Task: estimate the DFT (PBEsol) result for a (100)-oriented surface of Li2EuGeS4 [I-42m] (9.7 Å slab).
Answer: maximum local spin moment 6.819 Bohr magnetons

Task: estimate the DFT (PBEsol) result for La3NiSn [P6_3/mmc].
Answer: average DOS within approximately ±0.2 eV of the Fermi level 1.085 states/eV per atom

Q: What does DFT (r2SCAN) give for a (11-20)-oriented surface of BaAgZn2 [R3m] (9.0 Å slab)?
A: The work function is 2.99 eV.

Q: What does hybrid DFT (HSE06) give for a (001)-oriented surface of ScPdP [Pnma] (3.7 Å slab)?
A: The computed Eg (direct) is 0.538 eV.

In experiments on Mg2Si (Fm-3m), the refractive index is 3.65.
Q: What does DFT (r2SCAN) give for beta-magnesium silicide (remark: doubtful)?
A: The refractive index at 193 nm is 0.435.

Task: estimate the DFT (PBEsol) result for H4CrO2Cl2 [C2/m] (remark: not the ground state).
Answer: maximum local spin moment 3.187 Bohr magnetons

Task: estimate the MACE-MPA-0 (machine-learned potential) result for FePdPt3 [Cm].
Answer: shear sound speed (polycrystalline) 2.179 km s⁻¹ and Debye characteristic temperature from elastic data 295.4 K

Q: What does HSEsol give for Zn_Al (next to 6 Al and 6 Ga) in ordered Ga0.4Al0.6 [R-3m] (site fraction 1/21) (remark: doubtful)?
A: The average DOS within approximately ±0.4 eV of the Fermi level is 0.308 states/eV per atom.

Task: estimate the MS-PBEl result for Sn3Cd2S5 [C2/m] (remark: doubtful: the gap is so narrow that the bands may be inverted).
Answer: hole eff. mass (directional harmonic avg.) 0.200 m_e

Task: estimate the DFT (PBEsol) result for ordered PdAl0.9375Ga0.0625 [Fm-3m].
Answer: average DOS within approximately ±0.4 eV of the Fermi level 0.338 states/eV per atom

Q: What does HSE12s give for neutral V_C in MgCo6GaC2 [Fm-3m] (periodic cell with 40 atoms)?
A: The average DOS within approximately ±0.4 eV of the Fermi level is 0.211 states/eV per atom, the degree of spin polarisation around EF is -24.98 %, the net μ_spin per cell is 43.25 Bohr magnetons and the maximum local spin moment is 2.128 Bohr magnetons.

Task: estimate the OFR2 result for I_Se (next to 3 Pt) in ZrPtSe4 [C2/m] (site fraction 1/24) (remark: doubtful: it includes the strain energy of another functional's geometry).
Answer: substitution energy E_sub 0.74 eV